When the reaction Si3H8* → SiH3SiH2* + SiH3* on Si-terminated tetragonal MoSi2(112) precovered with 8.1 Cl per nm² (periodic surface cell of 1.24 square nanometres) is calculated with harmonic transition-state theory on RPBE//rev-vdW-DF2 (remark: the surface itself rearranges; the layer has a lower arrangement that the search missed; the layer rearranges into a higher form than its reference, and a lower one may exist; may include a further rebuilding of the surface; DFT didn't follow the whole path; the reactant is unbound in this method, so this means little), the lg(k_fwd/s⁻¹) at 200 °C is -28.1, the lg(k_fwd/s⁻¹) at 300 °C is -21.1 and the lg(k_fwd/s⁻¹) at 400 °C is -16.3.
When e⁻ + Mg(OH)(hexafluoroacetylacetonate) → Mg(OH) + rearranged hexafluoroacetylacetonate⁺ + 2 e⁻ in the gas phase (hfac: hexafluoroacetylacetonato) is calculated with r2SCAN-D4//ωB97X-D3(BJ) (remark: not checked against measurements), the thermodynamic threshold energy at 0 K is 15.34 eV.
We ran ωB97X-D3(BJ) on the first-order saddle point on the gas-phase ligand-exchange pathway from TaH2Br3 + SiH4 to TaH3Br2 + SiH3Br (singlet-state reaction) and found that its length of the developing silicon–bromine bond is 2.44 Å and its MBO(Si···Br) for the bond being formed is 0.69.
When a Pt dopant on an Al site in aluminum nitride (charge 0, spin 3/2, about C3v symmetry, nucleus: N with 4 Al at 1.88 to 1.90 Å, 4.8 Å from the atom with the most spin, mean of 9 alike) is calculated with r2SCAN on HSE06 geometries, the quadrupolar coupling constant CQ for nitrogen-14 is -0.14 MHz and the spin-up minus spin-down electron count in the atom's Voronoi cell is 0.013 electrons.
When the reaction BH3(g) → BH2* + H* (dissociative adsorption) at the two atoms of one dimer (bare Si and bare Si) on otherwise Cl-terminated Si(001)-(2×1) (2.36 nm² simulation cell) is calculated with HSE06-D3(BJ)//r2SCAN+rVV10 with a CCSD(T) cluster correction (remark: r2SCAN+rVV10 missed its lab check on barriers; a higher saddle may lie on the way; the saddle covers only a later part of the step; the saddle covers only part of the step), the backward reaction barrier is 0.11 eV.
We ran DD-PBE0 on r2SCAN+rVV10 geometries on Sr5Hf4O13 (strontium hafnium oxide) [Cmc21, No. 36] and found that its calculated E_gap is 6.43 eV.
We ran DFT (r2SCAN) on C on O's site near the interface of amorphous SiO2 on β-Ga2O3(-201) (3.2 Å deep, β-Ga2O3 side of interface 1) (remark: one site in one model; shallow levels aren't counted; includes a wider rearrangement of the stack; its depth differs with its charge) and found that its stable charge with the Fermi level at the VBM of β-Ga2O3 is 6 e and its favoured charge state q at EF = E_CBM of β-Ga2O3 is -2 e.
We ran binary-encounter-Bethe (BEB) theory on G0W0 levels//ωB97X-D3(BJ) on gaseous FeBr2(CO) (name: dibromo(carbonyl)iron) (remark: not checked against measurements) and found that its total electron-impact ionization cross section at 100 eV is 14.1 Å², its total electron-impact ionization cross section at 200 eV is 11.4 Å², its total electron-impact ionization cross section at 500 eV is 6.92 Å² and its total electron-impact ionization cross section at 1000 eV is 4.27 Å².
We ran HSE06 on r2SCAN geometries on a Ga atom (bonded to 5 O; to 4 O without the defect; 2.74 Å from the defect) at an O vacancy (charge +2; the missing O was bonded to 1 In, 1 Ga and 1 Zn; nearest metals Zn at 2.2 Å, In at 2.4 Å, Ga at 2.7 Å, Ga at 3.2 Å and Ga at 3.8 Å) in amorphous InGaZnO_x (In/Ga/Zn molar ratio 1/4/1) (remark: such values missed their lab check; a learned potential made the glass) and found that its ⁷¹Ga C_Q is 24.1 MHz.
We ran harmonic transition-state theory on rev-vdW-DF2 on the reaction H2* → 2 H* on Al/Rh-terminated RhAl(110) precovered with 15.8 Al per nm² (1.01 nm² cell) (remark: this method missed its lab check on clean surfaces' barriers; the surface itself rearranges) and found that its lg(k_fwd/s⁻¹) at 200 °C is 1.2, its lg(k_fwd/s⁻¹) at 300 °C is 2.6, its lg(k_fwd/s⁻¹) at 400 °C is 3.6, its log10 of the backward rate constant in site⁻¹ s⁻¹ at 300 °C and unit coverages is 3.8 and its log10 of the reactive sticking coefficient at 300 °C is -8.7.
We ran HSE06 on r2SCAN geometries on an In atom (bonded to 6 O; 3.40 Å from the defect) at interstitial H (charge -1; as a hydroxyl; nearest metals Ga at 2.4 Å, In at 2.8 Å, Ga at 2.9 Å, Ga at 3.1 Å and Ga at 3.4 Å) in amorphous indium gallium oxide with an atomic In:Ga ratio of 1:2 (remark: such values missed their lab check, which had only other elements; a learned potential made the glass; metals trap two of the electrons, and in HSE06 such forms are almost never as stable as charge +1) and found that its ¹¹⁵In quadrupolar coupling constant C_Q is 336 MHz.
We ran r2SCAN+rVV10 on the band of the symmetric N-C stretch of CH3 bonded to N (one mode per cell) at the reacting site after the step SiMe3(NMe2) → SiMe3* + NMe2* on clean hexagonal La2O3(0001) (slab model with a cell area of 1.2 nm²) (remark: the product may have lower forms) and found that its mean bond length ⟨r⟩ of the stretching bonds is 1.451 Å, its Cartesian interatomic force constant along the bond is 18.6 eV/Å² and its participation of the named motion in the band is 74 %.